Calculated properties

Mn4Nb5W (space group P4/mmm), (1 0 1)-oriented surface, 12.0 Å film by DFT-PBEsol => mean distance to the nearest neighbour 2.616 Å, distance between the film's outermost nuclei 11.21 Å, shortest distance between two atoms 2.559 Å